Simulation summary

Q: What does RPBE//r2SCAN+rVV10 give for the reaction Sc(py)2* + 3 F* → Sc vacancy + ScF3(py)2(g) (py = pyridine) at a top Sc atom (originally bonded to 6 F) on ScF3(100) (6-fold coordinated site) (A = 1.62 nm² per surface cell) (remark: not checked against measurements; a state may be metastable; includes a rearrangement of the surface; the vacancy's form may be peculiar to r2SCAN+rVV10)?
A: The desorption energy of the etch product is 2.40 eV.

Q: What does HSE06 ΔSCF on r2SCAN geometries give for an O atom (neighbours Ga at 1.88 Å (which has 4 O), In at 2.13 Å (5 O), In at 2.17 Å (6 O); 2.78 Å from the defect) at an O vacancy (charge +2; the missing O was bonded to 2 In, 1 Ga and 1 Zn; nearest metals In at 2.0 Å, Zn at 2.0 Å, In at 2.4 Å, Ga at 2.6 Å and Ga at 3.6 Å) in a-InGaZnO (In:Ga:Zn = 2:3:1) (remark: not checked against measurements; a learned potential made the glass; without the cell's charged background, about 0.2 eV higher per unit of positive charge)?
A: The core-level O 1s binding-energy shift (relative to its element's mean in the defect-free film) is -0.25 eV.